Simulation summary

compound  system  method  remark  trap level Et(+1/0) above EV of monoclinic ZrO2 [eV]  thermodynamic transition level (+1/0) below the monoclinic ZrO2 CBM [eV]  defect level (+1/0) above EV of a-SiO2 [eV]  conduction band minimum of amorphous SiO2 minus the (+1/0) charge transition level [eV]
interstitial H near the interface of monoclinic ZrO2(001) on amorphous SiO2  0.9 Å into the amorphous SiO2 from interface 1, bonded to 1 O at charge +1, bonded to 1 Si at charge -1  HSE06 hybrid DFT  one site in one model; one charge is only metastable; the H stays a proton, with its electrons on the stack's own atoms; its depth differs with its charge; this method missed its lab check  5.45  -0.24  5.99  1.49